{"formula": "Ti4AuAg", "sg": "P4/mmm", "case": "neutral Ag-on-Ti antisite (next to 4 Ag and 8 Ti), 24-atom cell", "xc": "DFT (PBEsol)", "near-Fermi-level density of states (DOS, window half-width ≈ 0.4 eV) [states/eV per atom]": 0.829}
{"formula": "YRh2Sn", "sg": "#194", "case": "tin-site antimony, 1 in 8", "xc": "DFT (PBEsol)", "near-Fermi-level density of states (DOS, window half-width ≈ 0.4 eV) [states/eV per atom]": 0.744}
{"formula": "MgLaAgIn", "sg": "F-43m", "case": "Pb substituting for In, 1 in 8", "xc": "DFT (r2SCAN)", "near-Fermi-level density of states (DOS, window half-width ≈ 0.4 eV) [states/eV per atom]": 0.392}
{"formula": "Pd3Se4", "sg": "R-3m", "case": "neutral Se vacancy (site 1 of 2), 28-atom cell", "xc": "HSE03", "near-Fermi-level density of states (DOS, window half-width ≈ 0.4 eV) [states/eV per atom]": 0.406}
{"formula": "BaAu3Bi3", "sg": "#176", "case": "neutral missing gold atom, 28-atom cell", "xc": "hybrid DFT (HSE06)", "near-Fermi-level density of states (DOS, window half-width ≈ 0.4 eV) [states/eV per atom]": 0.328}
{"formula": "Rh2Pd13", "sg": "P-1", "xc": "HISS", "near-Fermi-level density of states (DOS, window half-width ≈ 0.4 eV) [states/eV per atom]": 0.472, "spin polarisation of the electronic states near the Fermi level [%]": -67.31}
{"formula": "Co4Ga", "sg": "#87", "xc": "DFT (LDA)", "near-Fermi-level density of states (DOS, window half-width ≈ 0.4 eV) [states/eV per atom]": 1.379, "spin polarisation of the electronic states near the Fermi level [%]": -42.30, "max. atomic spin moment ms [Bohr magnetons]": 1.220}
{"formula": "Ti4AlSnC2", "sg": "#187", "case": "neutral missing aluminum atom, 32-atom cell", "xc": "rev-vdW-DF2", "near-Fermi-level density of states (DOS, window half-width ≈ 0.4 eV) [states/eV per atom]": 0.535}
{"formula": "HfFeB4", "sg": "Cmmm", "xc": "rev-vdW-DF2", "near-Fermi-level density of states (DOS, window half-width ≈ 0.4 eV) [states/eV per atom]": 0.339}
{"formula": "SrLaTi2O6", "sg": "#31", "case": "neutral antisite lanthanum on the strontium sublattice, 40-atom cell", "xc": "r2SCAN+SOC", "near-Fermi-level density of states (DOS, window half-width ≈ 0.4 eV) [states/eV per atom]": 0.334}
{"formula": "HfAuIn", "sg": "I4/mmm", "xc": "SG4", "near-Fermi-level density of states (DOS, window half-width ≈ 0.4 eV) [states/eV per atom]": 0.345}
{"formula": "Ru7Rh5", "sg": "#187", "case": "rhodium-site silver (next to 12 Rh), 20% Ag", "xc": "DFT (LDA)", "near-Fermi-level density of states (DOS, window half-width ≈ 0.4 eV) [states/eV per atom]": 0.962}